First-principles data

We ran ωB97M-V//PBE0-D3(BJ) on the gas-phase reaction AsH2(OMe) → AsH + MeOH (remark: not checked against measurements; the products need a change of spin) and found that its single-step enthalpy barrier at 298 K is 212.1 kJ mol⁻¹, its one-step free-energy barrier, ΔG‡, at T = 298 K and p = 1 bar is 210 kJ mol⁻¹, its one-step free-energy barrier, ΔG‡, at T = 500 K and p = 1 bar is 209 kJ mol⁻¹ and its one-step free-energy barrier, ΔG‡, at T = 700 K and p = 1 bar is 208 kJ mol⁻¹. When the gas-phase reaction HfCp2Cl2 + SiH(OSiH3)3 → Hf(Si(OSiH3)3)Cp2Cl + HCl (second reactant: a molecular model of a hydride; surface modeled: silica) is calculated with PBE0-D3(BJ)//ωB97X-D3(BJ) (remark: not checked against measurements), the enthalpy of activation at 298 K (singlet pathway, from separated reactants) is 175.5 kJ mol⁻¹. We ran r2SCAN-D4//PBE0-D3(BJ) on the gas-phase reaction Nb(NMe2)5 + NH3 → Nb(NH2)(NMe2)4 + HNMe2 (remark: not checked against measurements; the barrier from the reactants' complex may be much higher) and found that its H$_{TS}$ − ΣH(separated reactants) at 298 K, one step is 22.6 kJ mol⁻¹. We ran r2SCAN-D4//ωB97X-D3(BJ) on the gas-phase reaction Si(CH3)3(OCH3) + cyclo[OSiH2OSiH2] → Si(CH3)3(OSiH2OSiH2OCH3) (second reactant: a molecular model of a siloxane ring of two Si; surface modeled: silica) (remark: not checked against measurements) and found that its enthalpy of activation at 298 K (singlet pathway, from separated reactants) is 25.1 kJ mol⁻¹. We ran PBE0-D3(BJ) on the gas-phase reaction AlH2(CH3CH(CH3)O) → AlH3 + CH3C(CH3)O (remark: the same calculation in ωB97M-V missed its lab check on main-group barriers; the saddle lies below the separated products) and found that its single-step activation enthalpy at 298 K is 121.3 kJ mol⁻¹ and its entropy change on activation at 298 K and 1 bar, one step is -4 J/(mol K). When the insertion reaction MoF$_6$ + SiCl$_2$ → Mo(SiCl$_2$F)F$_5$ in the gas phase is calculated with PW6B95-D3(BJ)//ωB97X-D3(BJ) (remark: the same calculation in ωB97M-V missed its lab check on activation energies), the enthalpy of activation at 298 K (singlet pathway, from separated reactants) is 29.8 kJ mol⁻¹. We ran ωB97M-V//PBE0-D3(BJ) on the gas-phase reaction SiHCl3 + HF → SiHFCl2 + HCl (remark: not checked against measurements; the barrier from the reactants' complex may be much higher) and found that its H$_{TS}$ − ΣH(separated reactants) at 298 K, one step is 105.8 kJ mol⁻¹, its single-step Gibbs energy of the transition state relative to separated reactants at 298 K and 1 bar is 145 kJ mol⁻¹, its single-step Gibbs energy of the transition state relative to separated reactants at 500 K and 1 bar is 173 kJ mol⁻¹ and its single-step Gibbs energy of the transition state relative to separated reactants at 700 K and 1 bar is 202 kJ mol⁻¹. We ran ωB97M-V//ωB97X-D3(BJ) on the gas-phase reaction Hf(CH3O)3Cp + SiH(NH2)3 → HfH(CH3O)2Cp + Si(NH2)3(OCH3) (second reactant: a molecular model of a hydride on nitride; surface modeled: silicon nitride) (remark: not checked against measurements; the saddle lies below the separated products; another of the model's groups binds in the highest saddle, which may lie too low) and found that its enthalpy of activation at 298 K (singlet pathway, from separated reactants) is -10.7 kJ mol⁻¹. When the gas-phase reaction GaH2(OH) → GaH + H2O is calculated with r2SCAN-D4//PBE0-D3(BJ) (remark: not checked against measurements), the single-step enthalpy barrier at 298 K is 226.7 kJ mol⁻¹. We ran PW6B95-D3(BJ)//ωB97X-D3(BJ) on the gas-phase protolysis Rh(Me-amd)(CO)2 + CH3OH → Rh(CH3O)(CO)2 + HMe-amd (HMe-amd: N,N'-dimethylacetamidine, Me-amd: N,N'-dimethylacetamidinate) (remark: the same calculation in ωB97M-V missed its lab check on activation energies; the saddle lies below the separated products) and found that its enthalpy of activation at 298 K (singlet pathway, from separated reactants) is 19.9 kJ mol⁻¹. When the gas-phase reaction Sn(nPr)Cl3 → SnHCl3 + propene is calculated with ωB97M(2)//PBE0-D3(BJ) (remark: not checked against measurements), the single-step enthalpy barrier at 298 K is 292.2 kJ mol⁻¹. When the gas-phase reaction SiCl3N(C(CH3)(NCH3))(CH3) → CH3NC(CH3)NCH2 + SiHCl3 is calculated with r2SCAN-D4//PBE0-D3(BJ) (remark: the same calculation in ωB97M-V missed its lab check on main-group barriers), the single-step activation enthalpy at 298 K is 232.1 kJ mol⁻¹. We ran PBE0-D3(BJ) on the gas-phase reaction AlMe2(OMe) → AlHMe2 + HCHO (remark: not checked against measurements; the saddle lies below the separated products) and found that its single-step enthalpy barrier at 298 K is 190.0 kJ mol⁻¹ and its single-step entropy of the transition state relative to the reactants at 298 K and 1 bar is -13 J/(mol K). When the gas-phase reaction Ti(CH3CH(CH3)O)4 → Ti(CH3CH(CH2)O)(CH3CH(CH3)O)2 + CH3CH(CH3)OH is calculated with optB88-vdW//PBE0-D3(BJ) (remark: the same calculation in ωB97M-V missed its lab check on main-group barriers; the saddle lies below the separated products), the single-step activation enthalpy at 298 K is 190.2 kJ mol⁻¹. We ran PBE0-D3(BJ) on the gas-phase reaction Rh(OAc)3 + H2 → RhH(OAc)2 + AcOH (remark: not checked against measurements; oxidative addition wasn't searched) and found that its H$_{TS}$ − ΣH(separated reactants) at 298 K, one step is 68.9 kJ mol⁻¹ and its single-step activation entropy from isolated reactants at T = 298 K, p = 1 bar is -103 J/(mol K). When the gas-phase reaction Al(CH3CH(CH3)O)(CH3)2 + HOSiH2OSiH2OH → Al(OSiH2OSiH2OH)(CH3CH(CH3)O)(CH3) + CH4 (second reactant: a molecular model of a pair of neighbouring silanols; surface modeled: silica) is calculated with PW6B95-D3(BJ)//ωB97X-D3(BJ) (remark: not checked against measurements; a proton relay through the neighboring OH wasn't searched, and can be far lower), the enthalpy of activation at 298 K (singlet pathway, from separated reactants) is -57.6 kJ mol⁻¹. We ran ωB97M-V//ωB97X-D3(BJ) on the gas-phase abstraction Ni(tmeda)Cl2 + H → Ni(CH3N(CH3)CH2CHN(CH3)CH3)Cl2 + H2 (tmeda: tetramethylethylenediamine) (remark: this method missed its lab check on activation energies; spin-contaminated) and found that its H(TS) − H(separated reactants) at 298 K on the doublet (S = 1/2) surface is 70.3 kJ mol⁻¹. We ran PW6B95-D3(BJ)//ωB97X-D3(BJ) on the gas-phase reaction MoO2Br2 + SiF(OSiH3)3 → MoO(OSi(OSiH3)3)Br2F (second reactant: a molecular model of a fluoride; surface modeled: silica) (remark: not checked against measurements; part of the path wasn't followed, so the barrier may be higher) and found that its enthalpy of activation at 298 K (singlet pathway, from separated reactants) is 73.1 kJ mol⁻¹. We ran CCSD(T)//PBE0-D3(BJ) on the gas-phase reaction W(OMe)6 + H2O → W(OH)(OMe)5 + MeOH (remark: not checked against measurements; the barrier from the reactants' complex may be much higher) and found that its H$_{TS}$ − ΣH(separated reactants) at 298 K, one step is 59.7 kJ mol⁻¹. We ran r2SCAN-D4//ωB97M-V on the gas-phase reaction Y(MeCp)3 + HF → Y(MeCp)2F + MeCpH (remark: not checked against measurements; the reactants first form a complex; the barrier from the reactants' complex may be much higher) and found that its H$_{TS}$ − ΣH(separated reactants) at 298 K, one step is -55.2 kJ mol⁻¹. When the gas-phase reaction WCl5 + SiH(OSiH3)3 → WHCl4 + SiCl(OSiH3)3 (second reactant: a molecular model of a hydride; surface modeled: silica) is calculated with ωB97M-V//ωB97X-D3(BJ) (remark: not checked against measurements; strong spin-orbit coupling is left out), the H(TS) − H(separated reactants) at 298 K on the doublet (S = 1/2) surface is 34.4 kJ mol⁻¹. We ran ωB97M(2)//PBE0-D3(BJ) on the gas-phase reaction Mg(NiPr2)2 → MgH(NiPr2) + iPrN=CMe2 (remark: not checked against measurements; the saddle lies below the separated products) and found that its single-step enthalpy barrier at 298 K is 121.5 kJ mol⁻¹. We ran PBE0-D3(BJ)//ωB97X-D3(BJ) on the gas-phase reaction HfCp2Cl2 + Si(NH2)3 → HfCp2Cl + SiCl(NH2)3 (second reactant: a molecular model of a K centre, which is a threefold Si with an unpaired electron; surface modeled: silicon nitride) (remark: not checked against measurements; a far lower saddle may exist; strong spin-orbit coupling is left out) and found that its H(TS) − H(separated reactants) at 298 K on the doublet (S = 1/2) surface is 1.7 kJ mol⁻¹. When the gas-phase protolysis SiCl4 + H2O → SiCl3OH + HCl is calculated with r2SCAN-D4//ωB97X-D3(BJ) (remark: the same calculation in ωB97M-V missed its lab check on activation energies), the enthalpy of activation at 298 K (singlet pathway, from separated reactants) is 76.2 kJ mol⁻¹. When the gas-phase reaction Ag(iPr-amd) + H2O → Ag(OH) + HiPr-amd (iPr-amd: N,N'-diisopropylacetamidinato) is calculated with ωB97M-V//PBE0-D3(BJ) (remark: not checked against measurements; the saddle lies below the separated products; the reactants first form a complex; the barrier from the reactants' complex may be much higher), the H$_{TS}$ − ΣH(separated reactants) at 298 K, one step is -59.6 kJ mol⁻¹, the single-step Gibbs energy of the transition state relative to separated reactants at 298 K and 1 bar is -11 kJ mol⁻¹, the single-step Gibbs energy of the transition state relative to separated reactants at 500 K and 1 bar is 23 kJ mol⁻¹ and the single-step Gibbs energy of the transition state relative to separated reactants at 700 K and 1 bar is 56 kJ mol⁻¹. When the gas-phase reaction HfCpCl3 + SiF(OH)(OSiH3)2 → Hf(OSiF(OSiH3)2)Cl3 + CpH (second reactant: a molecular model of a silanol beside a fluoride; surface modeled: silica) is calculated with PW6B95-D3(BJ)//ωB97X-D3(BJ) (remark: not checked against measurements; another of the model's groups binds in the highest saddle, which may lie too low), the enthalpy of activation at 298 K (singlet pathway, from separated reactants) is 48.8 kJ mol⁻¹. When the gas-phase reaction ZrCp(NMe2)3 + H2O → ZrCp(NMe2)2(OH) + HNMe2 is calculated with r2SCAN-D4//PBE0-D3(BJ) (remark: not checked against measurements; the reactants first form a complex; the barrier from the reactants' complex may be much higher), the H$_{TS}$ − ΣH(separated reactants) at 298 K, one step is -17.1 kJ mol⁻¹. We ran PW6B95-D3(BJ)//ωB97X-D3(BJ) on the gas-phase ligand exchange Cu(acac)2 + SiH3N(CH3)2 → Cu(N(CH3)2)(acac) + SiH3OC(CH3)(CHC(CH3)(O)) (acac: acetylacetonate) (remark: not checked against measurements; the saddle lies below the separated products) and found that its H(TS) − H(separated reactants) at 298 K on the doublet (S = 1/2) surface is 66.0 kJ mol⁻¹. When H + Al(CH$_3$)$_3$ → H$_2$ + Al(CH$_2$)(CH$_3$)$_2$ (abstraction, gas phase) is calculated with CCSD(T)//ωB97X-D3(BJ) (remark: the same calculation in ωB97M-V missed its lab check on activation energies), the H(TS) − H(separated reactants) at 298 K on the doublet (S = 1/2) surface is 28.2 kJ mol⁻¹. We ran r2SCAN+rVV10//PBE0-D3(BJ) on the gas-phase reaction Al(CH3CH(CH2)CH3)2(N(CH3)2) → AlH(CH3CH(CH2)CH3)(N(CH3)2) + CH3C(CH2)CH3 (remark: the same calculation in ωB97M-V missed its lab check on main-group barriers) and found that its single-step activation enthalpy at 298 K is 114.6 kJ mol⁻¹. We ran ωB97M-V//ωB97X-D3(BJ) on the gas-phase reaction Ru(C2H5)Cp(CO) + Si(OH)(CH3)(OSiH3)2 → RuH(OSi(CH3)(OSiH3)2)(C2H5)Cp(CO) (second reactant: a molecular model of a silanol beside a methyl; surface modeled: a low-k organosilicate) (remark: not checked against measurements) and found that its enthalpy of activation at 298 K (singlet pathway, from separated reactants) is 76.7 kJ mol⁻¹. We ran PW6B95-D3(BJ)//ωB97X-D3(BJ) on the gas-phase abstraction Ru(chd)(CO)3 + OH → Ru(cyclo[CH2CHCHCHCHCH])(CO)3 + H2O (chd: 1,3-cyclohexadiene) (remark: the same calculation in ωB97M-V missed its lab check on activation energies) and found that its H(TS) − H(separated reactants) at 298 K on the doublet (S = 1/2) surface is -17.7 kJ mol⁻¹.